Cu4C4N4Se3S (R3m); PET-OMat-S (machine-learned potential); bulk modulus 43 GPa
In7AlPSb7 (Pm); PET-OMat-S (machine-learned potential); bulk modulus 38 GPa
SrFeRuO6 (P312); PET-OMat-S (machine-learned potential); bulk modulus 87 GPa
Ag5In (R32); SevenNet-l3i5 (machine-learned potential); bulk modulus 83 GPa
TiIr2In (P4/mmm); GGA-PBEsol; bulk modulus 209 GPa
SrMgAu2Ge2 (P-3m1); PET-MAD-S 1.6 (machine-learned potential); bulk modulus 67 GPa
ordered Cd0.8Hg0.2Te (I-4m2); Stillinger-Weber (force field); bulk modulus 43 GPa
BaBi2As (C2/m); MACE-MPA-0 (machine-learned potential); bulk modulus 29 GPa
Mg2PbSiP4 (I-4); PET-OMat-S+D3(BJ) (machine-learned potential); bulk modulus 65 GPa
Ca2Au2Zn (P4/mbm); GGA-PBEsol; bulk modulus 59 GPa
InGaSSe2 (R3m); PET-OMat-S+D3(BJ) (machine-learned potential); bulk modulus 32 GPa
Ga4Al4AsSb7 (Cm); PET-MAD-S 1.6 (machine-learned potential); bulk modulus 52 GPa
LiMnPt2Sn2 (P-4m2); GGA-PBEsol; bulk modulus 102 GPa
MgYbGa4 (P-6m2); GGA-PBEsol; bulk modulus 65 GPa
YAuBi2 (P4/nmm); PET-OMat-S (machine-learned potential); bulk modulus 61 GPa
Ti5Ru (P4/mmm); GGA-PBEsol; bulk modulus 138 GPa